Calculated properties

Formula  Space group  Case  Method  Remark  Result
Mg5S3Se2  I-4m2  -  r2SCAN  -  calculated energy band gap 3.57 eV
ordered Al0.5In1.5NAs  Pm  uniaxial ε_[100] = -2.25%, ε_⊥ = 0  SCAN  -  density of states within about 0.2 eV of the Fermi energy 0.101 states/eV per atom
ZrPtS2Se2  Pm  -  PBE+D3(BJ)  without LO-TO splitting  highest optical phonon frequency at Γ 337 cm-1
ordered Mg0.5Zn0.5O  P3m1  -1.5% isotropic strain within the (0001) plane  rigid-ion Morse (force field)  -  strain energy 2.750 meV atom⁻¹; mean in-plane stress σ_∥ (positive = tensile) -2.575 GPa
alpha-silicon nitride  -  -1.5% isotropic strain within the (0001) plane  PBE  doubtful  reciprocal of the direction-averaged inverse hole effective mass 1.500 m₀; strain energy 7.304 meV atom⁻¹
Cd3SeTe2  P3m1  -  PBE  -  calculated energy band gap 0.40 eV
tin chromium oxide (SnCrO5)  Pm  -  r2SCAN  doubtful: it includes the strain energy of another functional's geometry  formation energy from the elements -1.47 eV per atom
In3GaP4  P-43m  -  MACE-MPA-0+D3(BJ) (machine-learned potential)  -  atomic volume 24.5 Å3/atom
ordered GeS0.25Se0.75  Pm  biaxially strained by +3.6% in the (001) plane, cell otherwise fixed  HSE06@PBE  -  calculated smallest valence-to-conduction band gap at the same k-point 1.558 eV
ordered K0.5Na0.5GaTe2  I422  -  HSE06  -  calculated energy band gap 1.08 eV
Fe13Co3  P4/mmm  +1.5% biaxial strain in the (001) plane  SevenNet-0 (machine-learned potential)  -  atomic volume 11.7 Å3/atom
Al2NP  R3m  -  PBE+D3(BJ)  -  atomic volume 14.9 Å3/atom
palladium cobalt silicide (PdCoSi)  P-62m  -  LDA  -  crystal density 8.998 g/cm^3; nearest-neighbor distance averaged over all atoms 2.302 Å; cell parameter a 5.879 Å; cell length c 3.578 Å; mean Co-site bond distance (CN = 4) 2.280 Å
tantalum diselenide (TaSe2)  P63/mmc  +1.5% isotropic strain within the (0001) plane  r2SCAN+rVV10  without LO-TO splitting  highest optical phonon frequency at Γ 257 cm-1
Lu2CrAl8 intermetallic  P4/mmm  -  PBE  -  atomic volume 18.2 Å3/atom
TiTa2N3  I4/mmm  -  PBEsol  -  C33 704.1 GPa; C44 103.6 GPa; ν_VRH 0.292; polycrystalline longitudinal sound velocity 6.673 km/s; v_t (polycrystal) 3.615 km/s; Debye temperature Θ_D from the average sound velocity 554.6 K
Ge3Si  R3m  -2% biaxial strain in the (10-10) plane  PET-OMAD-S (machine-learned potential)  -  atomic volume 21.4 Å3/atom
Cu3Pt intermetallic  Pm-3m  -  rev-vdW-DF2  -  ν_VRH 0.354; polycrystalline longitudinal sound velocity 4.494 km/s; v_t (polycrystal) 2.133 km/s; Debye temperature Θ_D from the average sound velocity 306.1 K
AlNO4  P63mc  -  PBE  -  calculated energy band gap 4.30 eV
titanium indium nitride (Ti3InN4)  Pm-3m  -  MACE-MPA-0 (machine-learned potential)  without LO-TO splitting  highest optical phonon frequency at Γ 571 cm-1
magnesium cadmium telluride (MgCd2Te3)  Imm2  -  PBE  -  electron effective mass m* 0.11 m₀
ordered Ge0.5Si2.5N4  Pm  -  PET-OMat-S+D3(BJ) (machine-learned potential)  -  atomic volume 10.8 Å3/atom
ordered Mg0.4Zn0.6O  Cm  -  PBE  doubtful  reciprocal of the direction-averaged inverse hole effective mass 0.727 m₀
titanium niobium nitride (TiNbN2)  C2/m  -  MACE-MPA-0 (machine-learned potential)  without LO-TO splitting  highest optical phonon frequency at Γ 545 cm-1